kingstonite (Rh3S4) (C2/m), neutral Rh vacancy (site 2 of 4), 42-atom cell; r2SCAN; density of states within about 0.4 eV of the Fermi energy 0.355 states/eV per atom
MoTaW4 (P-3m1), neutral W antisite on the Ta site, 36-atom host supercell; HSE06; density of states within about 0.4 eV of the Fermi energy 0.330 states/eV per atom